DFT results

crystal & space group & system & theory & surface energy [J/m2] \\
\hline
Y$_2$Pd$_2$Pb intermetallic & P4/mbm & (100)-oriented surface, film thickness 3.9 Å & PET-OMAD-S (machine-learned potential) & 1.25 \\
α-quartz BeF2 & P3121 & (0001) surface, 7.0 Å film & PBEsol & 0.88 \\
HfZr$_2$CN$_2$(010) slab & Imm2 & film thickness 9.1 Å & PET-OMAD-S (machine-learned potential) & 1.55 \\
magnesium tin sulfide MgSnS$_2$ & P4/mmm & (110)-oriented surface, film thickness 8.4 Å & PET-OMAD-S (machine-learned potential) & 0.25 \\